V_O near the orthorhombic Hf0.5Zr0.5O2(100)/amorphous SiO2 interface, 1.8 Å into orthorhombic Hf0.5Zr0.5O2 from interface 2, site bonded to 1 Hf + 2 Zr
functional: DFT (r2SCAN)
remark: one site in one model; shallow levels aren't counted
stable charge with the Fermi level at the VBM of orthorhombic Hf0.5Zr0.5O2: 2 e
stable charge with the Fermi level at the CBM of orthorhombic Hf0.5Zr0.5O2: -2 e